Simulation summary

Crystal	Space group	observed	Method	Calculated band gap [eV]
YMnB4	Pbam	-	r2SCAN	0.00
Sr3Mg2Ga4	C2/m	-	r2SCAN	0.00
CdSe (cadmium(II) selenide)	R3m	CdSe (hexagonal): band gap 1.75 eV (A valence band)	HSE06	1.56
BaLaCuO2(BO3)	P4bm	-	HSE06	2.79
CaSiO3 (monocalcium silicate)	P2_1/m	-	HSE06	6.26
AcScMoO6	P312	-	HSE06	3.87
Y4CSeS2	P2/m	-	HSE06	0.00
Sr3Ga2(SeO3)6	R-3c	-	r2SCAN	4.36
SrCuSbSe3	P2_1/m	-	HSE06	1.39
Ce2CrIrP2O2	P-4m2	-	HSE06	0.00
CeSe2I2	C2/m	-	HSE06	1.53
Au2InSnBi	C2/m	-	HSE06	0.00
K2SrMnCl6	P21/c	-	r²SCAN+U+rVV10	4.88
RuIn3	P4_2/mnm	-	r2SCAN	0.39
NaLiSnF6	P-31c	-	HSE06	7.92
Y2MnC2	Pnma	-	r2SCAN	0.00
CsRb3Cl4	Cmmm	-	HSE06	6.27
YMgSb	I4/mmm	-	r²SCAN+rVV10	0.00
BaPd2SnSe4	I-42m	-	r²SCAN+rVV10	0.00
YCuSeS	P3m1	-	HSE06	2.20
ZnPdF4	I-4	-	r2SCAN	0.77
NaBaYBr6	P-31c	-	HSE06	5.60
Tl2Mn2SnSe6	C2/m	-	HSE06	0.00
ZnNiF4	C2/c	-	HSE06	5.81
Bi2SiO5 (bismuth metasilicate)	Pnma	-	HSE06	3.78
Na5BiSe4	Immm	-	HSE06	1.88
Sc2HfIr5B2	P4/mbm	-	r2SCAN	0.00
CuCrZrSe4	Imma	-	HSE06	0.48
Rb3Fe2Se4	Pnma	-	r²SCAN+rVV10	1.31
C5H10N2O8Zn	P-1	-	HSE06	5.02
Li2NiP2O7	P2_1	-	HSE06	5.88
Sr2IrPt3Sb4	P-4m2	-	r2SCAN	0.00